Computed values

Q: What does r2SCAN+U give for Cs2Cu3NiF10 (space group P-1)?
A: The magnetization is 0.048 T.

Q: What does r2SCAN give for Pd4 Pt3 Zn1 (space group C2/m, no. 12)?
A: The magnetization is 0.10 T and the Fermi-level spin polarization is -29 %.